Simulation summary

In7GaP4As4 (Pmm2) by PBE → lattice constant a 8.501 Å, lattice constant b 8.527 Å, lattice constant c 6.016 Å, density 4.939 g/cm³, mean distance to the nearest neighbour 2.559 Å, shortest distance from As to its first shell of neighbours 2.510 Å
LuCsF₄ (R3̄m, no. 166) by PET-MAD-S 1.6 (machine-learned potential) → lowest optical phonon at the zone centre (negative if imaginary) 53.78 cm⁻¹